Simulation summary

Ni2Pt3O8 [C2/m] by r2SCAN+U shifted to the HSE06 gap -> RI at 589 nm (vibration direction 3° from a) 2.48, index of refraction for b-polarized light (589 nm) 2.69, refractive index at 589 nm nearly normal to the ab plane 2.72
LaMgInBi3 [P21/m] by r2SCAN+rVV10 -> absorptive part ε_2 of the interband dielectric function averaged from 800 to 2500 nm 16